DFT results

yttrium rhodium carbide Y8Rh5C12 (C2/m, No. 12) by DFT-PBEsol -> ΔSC 0.095 meV, superconducting London penetration depth 110 nm, coherence length in the superconducting state 550 nm, electronic specific heat coefficient γ including electron-phonon enhancement 18 mJ/(K² mol of formula units), electronic density of states N(EF) for both spin directions 0.21 per eV per atom, plasma frequency ωp 2.3 eV